DFT results

At the DFT (PBEsol) level, LiYbAg2Sb2 (P-3m1) (-1.5% biaxial strain in the (0001) plane) shows an energy relative to the unstrained structure of 3.754 meV/atom and a mean in-plane stress σ∥ (positive = tensile) of -1.809 GPa. At the GFN1-xTB (tight binding) level, In6AsP5 (P31m) (+4.5% shear strain between [11-20] and [1-100]) shows an energy relative to the unstrained structure of 4.013 meV/atom and a stress in shear of 1.089 GPa. According to DFT (PBEsol), ordered Cu2Zn0.5Cd0.5SnS4 (C2, monoclinic) (-2% biaxial strain in the (001) plane) has an energy relative to the unstrained structure of 6.583 meV/atom and a mean in-plane stress σ∥ (positive = tensile) of -2.532 GPa. At the PET-OMAD-S (machine-learned potential) level, Ni3Pd3Sn2 (P2_1/m, monoclinic) (+4.5% shear strain between [001] and [010]) shows an energy relative to the unstrained structure of 5.044 meV/atom and a stress in shear of 2.469 GPa. At the PET-MAD-S 1.6 (machine-learned potential) level, PtAu5 (P-62m) (-3% uniaxial strain along [1-100], other dimensions held) shows an energy relative to the unstrained structure of 9.371 meV/atom and a σ (uniaxial, tension positive) of -6.127 GPa. According to MACE-MPA-0 (machine-learned potential), Ca3TaO6 (C2/m, monoclinic) (+4.5% biaxial strain in the (100) plane, other dimensions held) has an energy relative to the unstrained structure of 41.33 meV/atom and a mean in-plane stress σ∥ (positive = tensile) of 9.244 GPa. According to PET-OMat-S (machine-learned potential), tetragonal zircon BiVO4 (-2.4% biaxial strain in the (001) plane) has an energy relative to the unstrained structure of 10.38 meV/atom and a mean in-plane stress σ∥ (positive = tensile) of -4.895 GPa. According to r2SCAN+rVV10, stannite Cu2ZnGeSe4 (I-42m) (+3% uniaxial strain along [110]) has an energy relative to the unstrained structure of 4.701 meV/atom and a σ (uniaxial, tension positive) of 2.325 GPa. At the MACE-MPA-0 (machine-learned potential) level, LaIr2Zn2 (I4/mmm, tetragonal) (+3.6% shear strain between [100] and [001]) shows an energy relative to the unstrained structure of 0.440 meV/atom and a stress in shear of 0.283 GPa. According to PET-OMAD-S+D3(BJ) (machine-learned potential), TaNb3P8 (P1) (+3.6% biaxial strain in the (001) plane) has an energy relative to the unstrained structure of 33.33 meV/atom and a mean in-plane stress σ∥ (positive = tensile) of 9.537 GPa. According to SevenNet-0 (machine-learned potential), RuIrO4 (Pmn2_1, orthorhombic) (+1.2% biaxial strain in the (001) plane) has an energy relative to the unstrained structure of 1.996 meV/atom and a mean in-plane stress σ∥ (positive = tensile) of 2.542 GPa. At the DFT (r2SCAN) level, ordered ScTe0.5S0.5 (R3m, rhombohedral) (+1% biaxial strain in the (10-10) plane) shows an energy relative to the unstrained structure of 2.238 meV/atom and a mean in-plane stress σ∥ (positive = tensile) of 1.738 GPa.